DFT results

hybrid DFT (HSE06) run on monoclinic KFe(SeO₄)₂ in C2/m finished: theoretical minimum vertical gap between the valence and conduction bands = 3.86 eV